## CoNi3Cu2 intermetallic [P4mm, tetragonal], (110) face, 7.0-Å-thick slab
HSE06 results
remark: doubtful: it includes the strain energy of another functional's geometry
surface energy: 1.25 J/m2

## Sc4Ru2PdGa intermetallic [R-3m, rhombohedral], (11-20) face, 11.4-Å-thick slab
HSE06 results
density of states within about 0.2 eV of the Fermi level: 0.485 states/eV per atom

## ZnCd4S3Se2 [Immm]
r²SCAN results
density: 6.195 g/cm³
mean distance to the nearest neighbour: 2.679 Å
lattice constant a: 3.843 Å
lattice constant b: 5.517 Å
lattice constant c: 19.45 Å
mean distance from Cd to its 6 nearest neighbours: 2.771 Å

## NbMoSe3Te [P-3m1, trigonal], As-for-Se substitution (site 3 of 3), 1 of 18 replaced
rVV10 results
density of states within about 0.4 eV of the Fermi level: 0.605 states/eV per atom

## Hf3ZrS5Se3 [P3m1, trigonal], Bi-for-Hf substitution (site 2 of 3), 1 of 9 replaced
optB88-vdW results
remark: doubtful: it includes the strain energy of another functional's geometry
substitution energy: 4.80 eV

## Sn3Ge2S2Se8 [Cm, monoclinic], isolated sheet, 2-layer
sX-LDA results
calculated smallest direct gap: 0.705 eV

## AgCu2 intermetallic [Cm, monoclinic], neutral Cu-on-Ag antisite defect (site 1 of 3), 36-site supercell, μ_Cu at the Cu-rich limit
SCAN+rVV10 results
remark: doubtful: it includes the strain energy of another functional's geometry
defect formation energy: 0.43 eV

## TiPd2Zn3 intermetallic [P4mm, tetragonal], (110) face, 9.0-Å-thick slab
LDA results
remark: doubtful
density of states within about 0.2 eV of the Fermi level: 0.733 states/eV per atom